DFT results

ScHf4Rh5 (P4/mmm, tetragonal) was studied in r2SCAN+D3(BJ) (remark: doubtful: it includes the strain energy of another functional's geometry), where its formation enthalpy equals -0.93 eV per atom.